Computed values

r2SCAN+rVV10 run on a free-standing (10-10) film of 13 cation layers cut from α (corundum, R-3c) Ga2O3, indexed on a 5.0 × 5.0 × 13.4 Å cell, bare (remark: not checked against measurements) finished: average cation Bader charge in cation layer 7 from the surface (averaged over both surfaces) = 1.98 e
RPBE run on Co_Ru substitutional defect at the Σ7 (321)[-111] symmetric tilt GB in RuAl (CsCl type), A = 1.00 nm² per solute (remark: not checked against measurements) finished: min E_seg vs. substitutional solute in bulk RuAl (E_seg < 0: segregation favored) = -0.30 eV
r2SCAN on r2SCAN+rVV10 geometries run on clean (001) face of HfO2 in the monoclinic phase, surface Hf atom (bonded to 4 O, and to O of the adsorbate; 0.8 Å below the adsorbate-free surface's top heavy atom) beside intact adsorbed CO, areal coverage of 0.95 per square nanometer (remark: the surface is metastable, as it has a lower form; a bond of the surface opens) finished: Hf Bader charge (ground state) = 2.56 e, final-state partial charge on Hf from Bader analysis, including the charge of the core hole = 2.70 e
r2SCAN+rVV10 run on MFM capacitor of tetragonal (P4mm) KNbO3 (001) with its Ni-terminated NiAl(001) top and bottom electrodes shorted, 16 cation planes thick, ending in NbO2 below and KO above, CsCl-type NiAl strained to fit the film, abrupt single-domain model, polarized toward the top interface, reached by spontaneous reversal from the opposite polarity, at the interface that the polarization points away from (remark: not checked against measurements) finished: 2D density of Nb(film)···Al(electrode) close contacts = 6.3 per nm², minimum distance between Nb in the film and Al in the electrode = 3.35 Å, average contact length d_avg from niobium in the film to aluminum in the electrode = 3.35 Å
TASK run on S vacancy with added NH near the interface of amorphous Al2O3 on single-layer MoS2, d = 1.5 Å from interface 1 into ML MoS2 (remark: one site in one model; the passivant doesn't stay bonded at the defect; the same calculation in HSE06 missed its lab check) finished: defect level (+2/+1) above the valence band edge of monolayer MoS2 = 0.24 eV, defect level (+2/0) above the valence band edge of monolayer MoS2 = 0.15 eV, defect level (+1/0) above the valence band edge of monolayer MoS2 = 0.07 eV
PBEsol on r2SCAN geometries run on an extra Co atom in amorphous Na2Si2O5, charge 0, mean over cells (remark: not checked against measurements; a learned potential made the glass; an electronic state is unsure; a lower path may be missing) finished: E_m for migration 10 Å away from the lowest-energy site = 1.99 eV
r2SCAN run on a Si dangling bond (backed by three C) with added S near the interface of SiO2 on the polar faces of 4H-SiC, 0.8 Å into the 4H-SiC from interface 1, the Si face, (0001), of 4H-SiC against SiO2 (remark: one site in one model; the site was built around H, so may be tight; a lower structure may be missing; the passivant also bonds to other atoms; not checked against measurements) finished: dissociation energy for release of a free S atom, defect charge q = -1 in both initial and final states = 4.43 eV, energy cost of removing the bound S as a free atom with E_F at mid-gap of 4H-SiC = 3.07 eV, S removal energy referenced to the free atom at E_F = E_v + E_g of 4H-SiC (positive if bound) = 4.37 eV
HSE06-D3(BJ)//r2SCAN+rVV10 run on bare hexagonal La2O3(0001), etch step CH3F(g) → CH3 (on 1 O) + F (on 3 La), with the surface's La-O formed (CH3F breaking its C-F bond), in-plane cell area of 1.20 nm² (remark: not checked against measurements) finished: E_a (from the adsorbed state) = 2.27 eV, transition-state energy relative to the separated reactants = 1.87 eV, activation energy of the reverse reaction = 3.45 eV
PBEsol on HSE06 geometries run on alpha-Al2O3 (space group R-3c), C on O's site next to Zn on Al's site, charge -1, spin 1, about C1 symmetry, nucleus: Al with 5 O at 1.87 to 2.01 Å and 1 C at 1.91 Å, 1.91 Å from the atom with the most spin (remark: the isotropic part lacks core polarization) finished: isotropic ²⁷Al HFCC = -23.5 MHz, axial part b of the aluminum-27 hyperfine interaction (A∥ = A_iso + 2b) = 1.21 MHz
HSE06 run on interstitial hydrogen in amorphous indium gallium oxide (In:Ga = 3:1), simulation cell of 180 atoms, sample ID 5, Fermi level at the conduction band bottom, energies vs. ½H2 (remark: a learned potential made the glass; the activation energy is too high, to judge by measurements) finished: sum of the lowest formation energy and the long-range migration barrier, charge +1 = 0.17 eV
optB88-vdW//rev-vdW-DF2 run on SiH2CH3* → SiHCH3* + H* on Si/Ti-terminated Ti5Si3(0001) (remark: the same calculation in rev-vdW-DF2 missed its lab check; the program warned about an electronic state) finished: activation energy from the adsorbed reactant = 0.69 eV
r2SCAN on HSE06 geometries run on wurtzite GaN (space group P63mc), Sc_Ga-N_i complex, charge 0, spin 1/2, about C1 symmetry, nucleus: Ga with 4 N at 1.84 to 1.93 Å, 1.84 Å from the atom with the most spin finished: e²qQ/h for ⁶⁹Ga = 10.4 MHz, net unpaired spin inside the atomic Voronoi polyhedron = -0.002 electrons
r2SCAN+rVV10 run on α-cristobalite SiO2(101) surface with 4.9 single silanol groups per nm², band of the bend of OH bonded to Si (mixed with the Si-O stretch of OH bonded to Si; motion of the slab's own bonds; the higher in wavenumber of 2 such; one mode per cell) at the reacting site before the step O-MoOCl3* + NH3 → O-MoOCl2(NH2)* + HCl (earlier: MoOCl4 binds at O-H and loses Cl as HCl), simulation cell of 1.6 nm² finished: relative contribution of the named vibration to the band = 40 %
BEEF-vdW on rev-vdW-DF2 geometries run on unmodified niobium (110), ordered monolayer of the phosphonic acid C12H27O3P (R-PO(OH)2 → RPO3H* + ½ H2, R = dodecyl) (remark: this kind of calculation missed its lab check) finished: energetically most favorable coverage on a per-molecule basis (out of 3.72, 4.34 and 5.21) = 3.72 molecules/nm²
DD-r2SCAN run on 4H-SiC, Be_Si-O_i complex, lowest-energy structure taken separately for each charge (remark: not checked against measurements) finished: relaxation volume of the defect with charge -2, electron chemical potential at the VBM = 7.9 Å3, defect relaxation volume in charge state -2 at E_F = E_CBM = 6.9 Å3, change in formation energy per unit tensile biaxial strain in the (001) plane for charge state -2 with the Fermi level at the valence band maximum = -23 meV/%, strain derivative of the defect formation energy for uniaxial stress along [100] (tensile strain positive), charge state -2, E_F at the VBM, minimum over defect orientations = -27 meV/%, maximum strain derivative of the defect formation energy over orientations, uniaxial tension along [100], charge state -2, Fermi level at the VBM = 25 meV/%
HISS run on anatase TiO2 (space group I41/amd), N on O's site, net spin 0 μB at charge +7 and 1 μB at charge +6 (remark: it has rearranged away from the named sites; the same atoms are lower as another defect; one charge is never the lowest (negative U); an unsure charge correction; the host also self-traps holes; such values missed their lab check) finished: vertical emission energy for recombination of a valence band hole with the defect in charge state +6 = 0.19 eV, vertical excitation energy from the VBM to the defect level, initial charge state +7 = 4.11 eV
PBEsol run on ZrO2 (polar orthorhombic Pca2₁) doped with Pr on 12.5% of the cation sublattice and charge-balanced by vacancies on 3.12% of O sites, 0 GPa, Zr28Pr4O62 quasirandom supercell, single configuration, single domain, 1-axis on the long axis, 3-axis on the polarization vector as defined from cubic fluorite (remark: not checked against measurements; the polar phase is strongly distorted) finished: C11 = 297 GPa, C22 = 374 GPa, C33 = 359 GPa, C23 = 133 GPa, C13 = 95 GPa, C12 = 120 GPa
r2SCAN+rVV10 run on acetic acid adsorbed on fluorinated bixbyite In2O3(111), with 10.1 F per nm², coverage 0.56 per nm², intact (remark: not checked against measurements; one of several forms of this termination) finished: adsorption energy, defined as E(adsorbate/surface) − E(surface) − E(free adsorbate) = -1.64 eV
RPBE on rescaled r2SCAN geometries run on orthorhombic Mo2C (space group Pbcn), S_i center, a further low-energy defect structure, host C dislodged to an off-lattice position by S taking its site, 6 Mo and 1 C around the S atom, which lies 0.47 Å from the closest ideal C site (remark: not checked against measurements; the lowest interstitial has a host atom off its site, which may take a high barrier to reach) finished: relative energy above the r2SCAN lowest-energy site, where S has 6 Mo nearest neighbors and host C atoms are relaxed off their lattice sites, no ZPE = 0.01 eV
r2SCAN run on interstitial O near the interface of Al2O3 on Al0.25Ga0.75N(0001), 5.4 Å into the Al0.25Ga0.75N from interface 2, the N face, (000-1), of Al0.25Ga0.75N against Al2O3, bonded to 2 Al + 2 Ga at charge +2, bonded to 2 Al + 1 N at charge 0 (remark: one site in one model; a metastable level in HSE06; includes a wider rearrangement of the stack; the defect moves or rebonds away from this site; the same calculation in HSE06 missed its lab check) finished: energy of the +2/+1 transition level relative to the valence-band edge of Al0.25Ga0.75N = 0.97 eV, energy of the +1/0 transition level relative to the valence-band edge of Al0.25Ga0.75N = 0.76 eV
r2SCAN run on wurtzite-type GaN with magnesium substituted on 8.33% and tin on 8.33% of the cation sites, stress-free, one Ga40Mg4Sn4N48 SQS, most favourable unconstrained ferroelectric reversal path identified in a cell of 48 f.u. (remark: not checked against measurements) finished: activation barrier for ferroelectric switching = 105.3 meV per formula unit
HSE06-D3(BJ)//r2SCAN+rVV10 run on amorphous Si3N4 with NH2 and NH surface densities of 4.3 and 4.3 nm⁻², etch step (*N)SiF3 + HF(g) + HF(g) → *NH + HF(g) + SiF4(g) (HF breaking the last Si-N back bond, with a second HF as the proton's relay; once the site has reacted with 2 HF), at the Si atom initially coordinated to three F at 1.57, 1.58 and 1.59 Å and one N at 1.68 Å, breaking the 1.68 Å bond, 1.16 nm² supercell (remark: r2SCAN+rVV10 missed its lab check on barriers; a barrierless path may exist; a higher saddle may lie on the way; a proton is already shared or passed in the adsorbed state; its edge-sharing tetrahedra may be unusually reactive; one patch of a glass that a learned potential made; one site of one small amorphous model; the reference surface relaxed to a lower form; the saddle covers only a later part of the step; the surface is metastable, as it has a lower form) finished: E_a (from the adsorbed state) = 1.17 eV
RPBE run on Co (space group P63/mmc), interstitial C, ferromagnetic, under 1 bar each of CH4 and H2, if no compound forms (remark: this method missed its lab check on heats of solution) finished: log10 of the carbon solubility (atoms per host atom) at 100 °C = -19.3, log10 of the carbon solubility (atoms per host atom) at 400 °C = -8.4, log10 of the carbon solubility (atoms per host atom) at 800 °C = -3.2
TASK on r2SCAN+rVV10 geometries run on short-circuited Ir(111)/Hf0.5Zr0.5O2(111)/Ir(111) capacitor with the film in the ferroelectric Pca2_1 phase, t_FE = 10 cation layers, ordered alloy, Ir (FCC) strained to match the FE, single domain, abrupt metal/FE interfaces, P = 0 for cubic fluorite (remark: the same calculation in HSE06 missed its lab check) finished: electron SBH at the interface on the tail side of the polarization vector = 2.58 eV, electron Schottky barrier height with polarization pointing toward the interface = 2.73 eV, φ_Bp at the interface where P points from the electrode into the film = 2.73 eV, p-type Schottky barrier with polarisation pointing towards the interface = 2.58 eV